DFT results

| Formula | Space group | Case | Functional | N(E) within ~0.4 eV of EF [states/eV per atom] |
|---|---|---|---|---|
| SnGe | P6₃mc | - | r²SCAN | 0.046 |
| rutile ruthenium dioxide | - | neutral vacancy on the Ru sublattice (V_{Ru}), 24-atom simulation cell | DFT-LDA | 0.529 |
| Ge₃Sn | P4̄m2 | Al substitutional on Ge (Al_{Ge}) (next to 4 Ge), doped with 8.33% aluminum | r²SCAN | 0.196 |
| fluorite-type PtIn₂ | - | - | r²SCAN | 0.403 |